Computed values

Crystal & Theory & Remark & Result & measured \\
\hline
cubic La2Hf2O7(110)/rhombohedral GeTe(11-20) interface & r²SCAN+rVV10 with HSE06 band edges & - & valence band offset ΔE_v (positive if lower in GeTe) -3.13 eV; conduction band offset ΔE_c (positive if lower in GeTe) 2.07 eV & - \\
rhombohedral KLaS2(10-14)/tetragonal InGaAs2(100) [zincblende (110)] interface & r²SCAN+rVV10 with HSE06 band edges & - & valence band offset ΔE_v (positive if lower in InGaAs2) -1.88 eV; conduction band offset ΔE_c (positive if lower in InGaAs2) 1.01 eV & - \\
monoclinic Ga2O3(100)/cubic GaAs(110) interface & r²SCAN+rVV10 with HSE06 band edges & this method missed its lab check & valence band offset ΔE_v (positive if lower in GaAs) -2.53 eV; conduction band offset ΔE_c (positive if lower in GaAs) 0.33 eV & the interface of GaAs with Ga2O3: valence band offset = 2.6 eV (GaAs's edge is the higher, MBE film, internal photoemission), conduction band offset = 0.8 eV (Ga2O3's edge is the higher, film, oxide grown by MBE, internal photoemission) \\
tetragonal ZrO2(001)/cubic RbI(100) interface & r²SCAN+rVV10 with HSE06 band edges & - & valence band offset ΔE_v (positive if lower in RbI) -1.60 eV; conduction band offset ΔE_c (positive if lower in RbI) -0.51 eV & - \\
monoclinic AlGa3N4(010) [wurtzite (11-20)]/orthorhombic BaPdS2(010) interface & r²SCAN+rVV10 with HSE06 band edges & - & valence band offset ΔE_v (positive if lower in BaPdS2) -1.01 eV; conduction band offset ΔE_c (positive if lower in BaPdS2) 1.52 eV & - \\
trigonal Hf2N2S(0001)/hexagonal GaN(10-10) interface & r²SCAN+rVV10 with HSE06 band edges & - & valence band offset ΔE_v (positive if lower in GaN) 0.76 eV; conduction band offset ΔE_c (positive if lower in GaN) -0.69 eV & - \\
c-BN(110)/tetragonal GeO2(110) interface & r²SCAN+rVV10 with HSE06 band edges & - & valence band offset ΔE_v (positive if lower in GeO2) 2.35 eV; conduction band offset ΔE_c (positive if lower in GeO2) 4.39 eV & - \\
Fd-3m Ge(100) on Fm-3m NiO(100) & r²SCAN+rVV10 with HSE06 band edges & - & valence band offset ΔE_v (positive if lower in NiO) 1.61 eV; conduction band offset ΔE_c (positive if lower in NiO) -2.35 eV & - \\
R-3c Ba3W2O9(11-20) on P3121 Te(10-10) & r²SCAN+rVV10 with HSE06 band edges & - & valence band offset ΔE_v (positive if lower in Te) -1.61 eV; conduction band offset ΔE_c (positive if lower in Te) 2.90 eV & - \\
cubic ZrO2(111)/rhombohedral AgScO2(0001) interface & r²SCAN+rVV10 with HSE06 band edges & - & valence band offset ΔE_v (positive if lower in AgScO2) -3.14 eV; conduction band offset ΔE_c (positive if lower in AgScO2) -1.67 eV & - \\
R3m ZrCl2(0001) on P21/c NdS2(100) & r²SCAN+rVV10 with HSE06 band edges & 4f levels left out & valence band offset ΔE_v (positive if lower in NdS2) 1.06 eV; conduction band offset ΔE_c (positive if lower in NdS2) 1.41 eV & - \\
half-Heusler YNiSb(110)/orthorhombic RuSb2(110) interface & r²SCAN+rVV10 with HSE06 band edges & - & valence band offset ΔE_v (positive if lower in RuSb2) 0.35 eV; conduction band offset ΔE_c (positive if lower in RuSb2) 0.23 eV & - \\
hexagonal BaAgSb(0001)/rhombohedral LiCoO2(0001) interface & r²SCAN+rVV10 with HSE06 band edges & - & valence band offset ΔE_v (positive if lower in LiCoO2) 3.28 eV; conduction band offset ΔE_c (positive if lower in LiCoO2) -0.62 eV & - \\
F-43m CdS(110) on P-4m2 InGaAs2(112) [zincblende (110)], fit 2 & r²SCAN+rVV10 & not checked against measurements & valence band offset ΔE_v (positive if lower in InGaAs2) -1.24 eV; conduction band offset ΔE_c (positive if lower in InGaAs2) 0.04 eV & - \\
Fm-3m PbSe(100) on Ia-3 Sc2O3(100) & r²SCAN+rVV10 with HSE06 band edges & - & valence band offset ΔE_v (positive if lower in Sc2O3) 3.01 eV & - \\
monoclinic Zn2V2O7(111)/rhombohedral LiNbO3(11-20) interface & r²SCAN+rVV10 with HSE06 band edges & - & valence band offset ΔE_v (positive if lower in LiNbO3) 0.84 eV; conduction band offset ΔE_c (positive if lower in LiNbO3) -0.74 eV & - \\
rock-salt NdN(100)/cubic SrSe(100) interface & r²SCAN+rVV10 with HSE06 band edges & 4f levels left out & valence band offset ΔE_v (positive if lower in SrSe) 1.95 eV; conduction band offset ΔE_c (positive if lower in SrSe) -0.50 eV & - \\
trigonal CaSb2O6(11-20)/orthorhombic TcP3(100) interface & r²SCAN+rVV10 with HSE06 band edges & - & valence band offset ΔE_v (positive if lower in TcP3) -3.38 eV; conduction band offset ΔE_c (positive if lower in TcP3) 0.47 eV & - \\
Pm-3m Sr3BiN(110) on Pnma CaTiO3(100) & r²SCAN+rVV10 with HSE06 band edges & - & valence band offset ΔE_v (positive if lower in CaTiO3) 3.80 eV; conduction band offset ΔE_c (positive if lower in CaTiO3) 0.59 eV & - \\
chalcopyrite MgGeP2(001)/tetragonal ZnSnAs2(100) interface & hybrid DFT (HSE06) & not checked against measurements & valence band offset ΔE_v (positive if lower in ZnSnAs2) -0.76 eV; conduction band offset ΔE_c (positive if lower in ZnSnAs2) 0.66 eV & - \\
F-43m AlP(110) on R-3m KNdS2(10-14) & r²SCAN+rVV10 with HSE06 band edges & 4f levels left out & valence band offset ΔE_v (positive if lower in KNdS2) 0.41 eV; conduction band offset ΔE_c (positive if lower in KNdS2) -0.40 eV & - \\
monoclinic PbTi3O7(100)/cubic SiGe(110) interface & r²SCAN+rVV10 with HSE06 band edges & - & valence band offset ΔE_v (positive if lower in SiGe) -2.06 eV; conduction band offset ΔE_c (positive if lower in SiGe) 0.22 eV & - \\
I-42d CuInTe2(110) on F-43m CuI(110) & r²SCAN+rVV10 with HSE06 band edges & not checked against measurements & valence band offset ΔE_v (positive if lower in CuI) 0.53 eV; conduction band offset ΔE_c (positive if lower in CuI) -1.19 eV & - \\
tetragonal InGaAs2(112) [zincblende (110)]/tetragonal CdGeAs2(110) interface, coincidence cell 3 & hybrid DFT (HSE06) & not checked against measurements & valence band offset ΔE_v (positive if lower in CdGeAs2) 0.03 eV; conduction band offset ΔE_c (positive if lower in CdGeAs2) 0.16 eV & - \\